First-principles data

At the r²SCAN+rVV10 level, a gain peak (mostly the O-H stretch of hydrogen-bonded OH bonded to Si) in the infrared difference spectrum (after less before, reacting groups only, field normal to the surface, 20 cm-1 line width) of the step Mo(CO)6 → Mo(CO)5* + CO on alpha-cristobalite SiO<sub>2</sub> (101) surface carrying 4.9 × 10¹⁴ single silanols/cm² (1.6 nm² surface cell) (remark: such values missed their lab check in r2SCAN+rVV10; the product may have lower forms) shows a harmonic wavenumber of 3715 cm-1.